* AlN, Ge<sub>Al</sub>–V<sub>Al</sub>, charge -1, spin 1/2, about Cs symmetry, nucleus: Al with 4 N at 1.89 to 1.91 Å, 2.79 Å from the atom with the most spin: HSE ²⁷Al nuclear quadrupole coupling constant (NQCC) 2.57 MHz, asymmetry parameter of the electric-field-gradient (EFG) tensor 0.07, N↑ − N↓ in the atom's Voronoi cell -0.001 electrons, N<sub>p</sub>↑ − N<sub>p</sub>↓ in the atom's PAW sphere -0.002 electrons
* gas-phase protolysis Sc(acac)3 + HI → Sc(acac)2I + Hacac, Hacac: acetylacetone (enol), acac: acetylacetonate: r2SCAN-D4//ωB97X-D3(BJ) (remark: the same calculation in ωB97M-V missed its lab check on activation energies) enthalpy of the singlet transition state for step 1 of 2 relative to the separated reactants at 298 K -33.7 kJ mol⁻¹
* amorphous phase of GeO<sub>2</sub>, reaction Ge-O + HBr → Ge-Br + H-O of one molecule with one Ge-O bond, site selected as typical, Ge–O distance 1.74 Å, first shell of 4 O for the attacked Ge and 2 Ge for the leaving O, Ge–O–Ge = 127°: rev-vdW-DF2 on r2SCAN+rVV10 geometries (remark: barely checked against measurements; a learned potential made the glass; probably about 0.2 eV too low, to judge by coupled cluster on molecules; the attacked bond doesn't fully break; a higher saddle may lie on the way) reaction barrier measured from the free molecule and the empty glass 0.70 eV, reaction barrier measured from the molecule's most stable state beside the bond 1.16 eV
* Nb4N3 (I4/mmm), B trapped at a vacancy of Nb, the lowest of the inequivalent Nb sites, B next to 5 Nb: r²SCAN (remark: rough, from a coarse k-mesh) relaxation volume ΔV<sub>rel</sub> 0.4 Å3
* Cl-terminated Si(100)-(2×1) (one Cl per dimer atom), etch step ClF(g) → Cl (on the site's neighbour Si and a further Si) + F (on the site's own Si), with the surface's Si-Si parted, and Si-Cl formed (the first reaction of ClF near the Si-Si dimer bond of (*Si)2(*SiCl)SiCl), 1.18 nm² surface cell: RPBE//r2SCAN+rVV10 (remark: not checked against measurements; a ligand bridges two atoms, which the equation doesn't show) reaction energy from separated reactants to product -1.44 eV
* surface reaction Ir(acac)2(ads) + O(ads) → Ir(CH<sub>3</sub>C(O)CHC(CH<sub>2</sub>)O)(acac)(ads) + OH(ads) on Ir(100), acac: acetylacetonate: harmonic transition-state theory on rev-vdW-DF2 (remark: this method missed its lab check on barriers; the barrier may be too low, as DFT didn't follow the whole path; the barrier may be far too high, as the path may not begin at the reactant's lowest pose) common logarithm of the rate constant of the forward reaction in s⁻¹ per site, at 200 °C and unit coverages -1.1, common logarithm of the rate constant of the forward reaction in s⁻¹ per site, at 300 °C and unit coverages 1.0, common logarithm of the rate constant of the forward reaction in s⁻¹ per site, at 400 °C and unit coverages 2.6, log10 of the reverse rate constant in s⁻¹ at 300 °C, per site at unit coverages -4.1
* C<sub>6</sub>H<sub>6</sub> surface species on tetragonal MoSi<sub>2</sub>(110) with Mo and Si in the outermost layer: r2SCAN+rVV10//rev-vdW-DF2 (remark: the same calculation in rev-vdW-DF2 missed its lab check on binding energies) adsorption free energy in the harmonic approximation at 200 °C and 10 Pa 0.32 eV, adsorption free energy in the harmonic approximation at 300 °C and 10 Pa 0.54 eV, adsorption free energy in the harmonic approximation at 400 °C and 10 Pa 0.76 eV
* a-GaZnO (Ga:Zn = 5:1), O atom (bonded to 3 Ga; 2.74 Å from the defect) at interstitial H (charge +1; as a hydroxyl; nearest metals Ga at 2.3 Å, Ga at 2.4 Å, Ga at 2.7 Å, Ga at 2.9 Å and Ga at 3.1 Å): LAK on r2SCAN geometries (remark: such values missed their lab check; a learned potential made the glass) nuclear quadrupole coupling constant C_Q of ¹⁷O 4.92 MHz
* wurtzite ZnO (P63mc), Cu on Zn's site next to interstitial Li, charge +1, spin 1/2, about C1 symmetry, nucleus: Cu with 4 O at 1.87 to 2.29 Å and 1 Li at 2.41 Å, part of the defect and with the most spin: r2SCAN on HSE06 geometries (remark: transition-metal guests' couplings missed their lab check; much of the isotropic part may be the PAW potential's error; the orbital term is left out, and may be large) Fermi contact contribution to the ⁶³Cu hyperfine coupling -148 MHz
* mixed H/F-terminated Ge(100)-(2×1), made from the one-H-per-dimer-atom surface by replacing 6.3 H per nm² with F, removal of one surface atom as GeF4(g), 1.28 nm² surface cell: r2SCAN+rVV10 (remark: not checked against measurements; an upper bound) lowest removal energy found among the sites, with any ligands supplied by the surface 3.77 eV
* gaseous Fe(C2H4)(CO)4, name: tetracarbonyl(ethylene)iron: G0W0@ωB97X-D3(BJ)//ωB97X-D3(BJ) (remark: not checked against measurements) BE of occupied level 7 (levels counted from the highest, degeneracies grouped) 14.1 eV, BE of occupied level 8 (levels counted from the highest, degeneracies grouped) 14.7 eV, BE of occupied level 9 (levels counted from the highest, degeneracies grouped) 14.7 eV, BE of occupied level 10 (levels counted from the highest, degeneracies grouped) 14.7 eV, BE of occupied level 11 (levels counted from the highest, degeneracies grouped) 15.5 eV, BE of occupied level 12 (levels counted from the highest, degeneracies grouped) 15.7 eV
* GaN, Ag<sub>Ga</sub> center, charge 0, spin 1, about Cs symmetry, nucleus: N with 3 Ga at 1.93 to 1.95 Å and 1 Ag at 2.18 Å, with the most spin, mean of 2 alike: r2SCAN on HSE06 geometries (remark: in a test radical the isotropic part was over 25% off the all-electron value) a<sub>iso</sub>(¹⁴N) 19.9 MHz, axial part b of the ¹⁴N hyperfine interaction (A∥ = a<sub>iso</sub> + 2b) 10.3 MHz
* the reaction CH3CH2OH* → CH2CH2OH* + H* on Rh(111) precovered with 1.3 hfac per nm², 1.57 nm² cell, hfac: hexafluoroacetylacetonate: r2SCAN+rVV10//rev-vdW-DF2 (remark: the same calculation in rev-vdW-DF2 missed its lab check on clean surfaces' barriers; any barrier to entering the layer is left out; the slab's lower magnetic state isn't used) E<sub>TS</sub> − E(gas-phase reactant) -0.78 eV
* Ga vacancy with 3 extra H atoms near the Al<sub>2</sub>O<sub>3</sub>/GaN(0001) interface, d = 0.8 Å into GaN, interface 1: Ga-polar GaN(0001)/Al<sub>2</sub>O<sub>3</sub>: HSE (remark: one site in one model; the defect moves or rebonds away from this site; includes a wider rearrangement of the stack; not checked against measurements) binding energy (positive if bound) relative to 3 separate atoms of interstitial H 5.1 Å into the GaN (Fermi level at mid-gap of GaN) 9.21 eV
* a bilayer of ZrSSe (S-Zr-Se from the bottom) on SnS2 in AbC AcB stacking, sites lettered from the bottom, anions in capitals, strained to a common lattice: DFT-LDA (remark: not checked against measurements) interlayer distance between facing atomic planes 2.891 Å, out-of-plane potential difference (top minus bottom, in vacuum) 9.4 mV, interlayer shear frequency ω<sub>S</sub> in the rigid-layer model 13.5 1/cm, ω<sub>LBM</sub> (rigid layers) 33.8 1/cm
* a-In-Y-O (In:Y = 5:1) containing an H_i defect, E<sub>F</sub> at the CBM, referenced to ½H<sub>2</sub>: HISS (remark: a learned potential made the glass; not checked against measurements; some of its traps are shallow in r2SCAN, and may ionise in a larger cell) site-to-site standard deviation of the formation energy in charge state -1 0.39 eV
* breaking of the Ge-O bond of Ge(OH)<sub>3</sub>-OH by the OH⁻ anion in aqueous medium, 3 extra explicit H2O, [etchant] = 1 M, associative pathway: PBE0-D3(BJ)/SMD//B3LYP-D4 (remark: this method missed its lab check) G<sub>rel</sub> of the reactant complex (RC) at 25 °C, with the infinitely separated reactants set to zero -6.2 kJ mol⁻¹, G<sub>rel</sub> of the Ge–O bond-forming, H-transfer transition state TS1 (25 °C, zero at separated reactants) 26.8 kJ mol⁻¹, ΔG of the adduct intermediate with respect to the separate reactants at 25 °C -7.5 kJ mol⁻¹, G<sub>rel</sub> of the second TS (Ge–O bond rupture with 2 H transfers, 25 °C, isolated reactants = 0) 28.9 kJ mol⁻¹, ΔG<sub>PC</sub> relative to isolated reactants (T = 25 °C) -5.5 kJ mol⁻¹
* a-InGaO (In:Ga = 1:5), O atom (bonded to 3 Ga; 2.63 Å from the defect) at an O vacancy holding one H (charge +1; as H on metal; the missing O was bonded to 3 Ga; nearest metals Ga at 1.7 Å, Ga at 2.1 Å, Ga at 2.2 Å, Ga at 3.4 Å and Ga at 3.6 Å): r²SCAN (remark: such values missed their lab check; a learned potential made the glass; the structure isn't a minimum in HSE06) nuclear quadrupole coupling constant C_Q of ¹⁷O 5.73 MHz, EFG tensor asymmetry 0.32
* α-cristobalite SiO2(101) with 4.9 single silanols per nm², C atom (in C6H18Cl2GeSbSi2; bonded to 3 H and Si; one of 6 alike) of the adsorbed product of the step O-GeCl3* + Sb(SiMe3)3 → O-GeCl2(Sb(SiMe3)2)* + SiMe3Cl (earlier: GeCl4 binds at O-H and loses Cl as HCl), coverage 0.61 per nm²: HSE06 ΔSCF on r2SCAN+rVV10 geometries (remark: its lab check passed, but had no case like this; the product may have lower forms; less sure, as electrons probably drifted into a level that the hole pulls down) C 1s binding energy (referenced to the vacuum level of the adsorbate-free surface, calibrated to one measured line) 289.69 eV
* 2H-WS<sub>2</sub> (#194), N<sub>S</sub>–Nb<sub>W</sub>, 2H polytype, at the measured lattice, charge 0, Cs symmetry, local vibrational mode: the highest of 5: r²SCAN KE(defect N)/KE(mode) 0.92, tilt of the defect N atom's oscillation direction away from the c-axis 28 °
* aqueous reaction H3PO4 + In(OH)2(NHInF2(H2O))(H2O) → P(O)(OH)2(OInF2(H2O)) + In(OH)2(NH2)(H2O), 1 mol dm⁻³ in pure water, undissociated forms, no explicit solvent: ωB97M-V/SMD//B3LYP-D4 (remark: checked against only a few measurements) free energy of reaction ΔG<sub>r</sub> (T = 25 °C) -24.7 kJ mol⁻¹, electronic reaction energy ΔE -22.0 kJ mol⁻¹
* amorphous 2:1:3 indium-gallium-zinc oxide, O atom (bonded to 2 In and 2 Zn; 3.37 Å from the defect) at an O vacancy holding one H (charge -1; as H on metal; the missing O was bonded to 3 In; nearest metals In at 2.1 Å, In at 2.6 Å, In at 2.6 Å, Ga at 2.6 Å and Ga at 3.1 Å): HSE06 on r2SCAN geometries (remark: such values missed their lab check; a learned potential made the glass; the structure isn't a minimum in HSE06; it may ionize in a larger cell; metals trap two of the electrons, and in HSE06 such forms are almost never as stable as charge +1) nuclear quadrupole coupling constant C_Q of ¹⁷O -2.05 MHz
* rutile GeO2 (P42/mnm) with F on 2.08% of the O sites (1.5×10²¹ cm⁻³), periodic array of neutral dopants, at the undoped r2SCAN lattice, no spin-orbit coupling: LAK on r2SCAN geometries (remark: not checked against measurements) Fermi level relative to the conduction band minimum of the undoped host at the same electron concentration with a jellium background 1.265 eV
* amorphous phase of MgSiO<sub>3</sub>, one triplet O2 molecule, at one cell's bottleneck, in a ring of 3 Mg, 2 Si and 5 O atoms, centred 1.54 Å from the nearest atom of the undisturbed glass, closest contact O to Mg 1.97 Å: rev-vdW-DF2 on r2SCAN+rVV10 geometries (remark: not checked against measurements; a learned potential made the glass; bonds of the glass change; the search can miss sites where the gas takes an electron or reacts; the gas is partly an ion, which semilocal DFT favours; a lower path may be missing) activation energy for permeation, from the gas phase to the top of the easiest path through the glass 3.16 eV, percolation barrier for diffusion through the glass, measured from the deepest site 2.92 eV
* hydroxylated monoclinic HfO2(001), with 7.6 bridging OH per nm², after adding 7.6 HF per nm², one impact of a neutral 25 eV Ar atom, incident along the normal, aimed at a point 0.1 Å from the highest Hf atom, on a line that passes 0.70 Å from F at the top and 1.99 Å from H at the top, slab at 0 K: RPBE on r2SCAN geometries (remark: not checked against measurements; a longer run might end differently; one trajectory, not a mean) energy of the relaxed post-impact slab and all outgoing species at rest, relative to the initial slab plus the isolated projectile 0.77 eV
* amorphous 3:1:1 indium-gallium-zinc oxide, O atom (bonded to 3 In; 3.00 Å from the defect) at an O vacancy with one H 3.6 Å away (charge -1; as H on metal; the missing O was bonded to 2 In and 1 Zn; the metals nearest to the vacant site are In at 1.6 Å, In at 2.1 Å, In at 2.2 Å, Zn at 2.6 Å and Zn at 3.1 Å): HSE06 on r2SCAN geometries (remark: such values missed their lab check; a learned potential made the glass; it may ionize in a larger cell; metals trap two of the electrons, and in HSE06 such forms are almost never as stable as charge +1) nuclear quadrupole coupling constant C_Q of ¹⁷O -3.83 MHz
* C-type Y<sub>2</sub>O<sub>3</sub>, Ge<sub>Y</sub>–V<sub>O</sub>, charge -1, on the Y site with 6 O at 2.25 to 2.33 Å, atom: Ge with 2 O at 1.91 to 1.92 Å and 2 Y at 3.00 to 3.01 Å, part of the defect: r2SCAN ΔSCF (remark: such values missed their lab check) Ge 2p core-level shift with respect to Ge_Y in the +1 charge state -2.89 eV, initial-state Ge 2p binding-energy shift with respect to the Ge_Y defect with charge +1 -1.96 eV, Ge 2p XPS shift due to final-state effects (referenced to germanium substituting for yttrium in the +1 charge state) -0.93 eV
* interfacial Si dangling bond with two Si and one Ge neighbours at SiO<sub>2</sub> on Si<sub>0.75</sub>Ge<sub>0.25</sub>(110) coherently strained to Si, 0.8 Å into the Si0.75Ge0.25 from interface 2, total charge 0, reaction: Si• + H2O → Si-OH + H: r2SCAN+rVV10 + transition-state theory with a kT/h prefactor (remark: one path at one site in one model; the bonds that change differ from those named; the released atom ends up bonded, not free; not checked against measurements) log10 of the ZPE-corrected reverse rate constant in s⁻¹ at 125 °C 8.2, log10 of the ZPE-corrected reverse rate constant in s⁻¹ at 400 °C 10.4
* monolayer WSe<sub>2</sub>, one impact of a neutral 25 eV Xe atom, normal incidence, on a line 0.51 Å from Se at the top and 1.48 Å from W 1.7 Å below the top, slab at 0 K, depth measured down from the highest host atom, negative above it: r2SCAN molecular dynamics (remark: one trajectory, not a mean) substrate kinetic energy E<sub>k</sub> at 532.7 fs 5.57 eV
* a-InGaO (In:Ga = 1:2), Ga atom (bonded to 4 O; 3.13 Å from the defect) at an O vacancy holding two H (charge +2; as one H on metal and a hydroxyl; the missing O was bonded to 3 Ga; nearest metals Ga at 1.8 Å, Ga at 2.3 Å, Ga at 2.7 Å, Ga at 3.0 Å and Ga at 3.0 Å): HSE06 on r2SCAN geometries (remark: such values missed their lab check; a learned potential made the glass) ⁷¹Ga NMR quadrupolar coupling parameter C_Q -15.4 MHz
* gas-phase ion-pair formation e⁻ + MnEt(CO)5 → Mn(CO)5⁻ + C2H5⁺ + e⁻: r2SCAN-D4//ωB97X-D3(BJ) (remark: not checked against measurements; the double hybrid and the other functionals disagree) thermodynamic threshold (T = 0 K) 7.10 eV
* h-BN (#194), Be<sub>B</sub>–C<sub>N</sub>, at the measured lattice, charge 0, spin 1, about C2v symmetry, nucleus: N with 3 B at 1.44 to 1.46 Å, 2.4 Å from the atom with the most spin, mean of 2 alike: r2SCAN on HSE06 geometries (remark: the ground state is unsure) ¹⁴N nuclear quadrupole coupling constant 0.17 MHz, N↑ − N↓ in the atom's Voronoi cell 0.082 electrons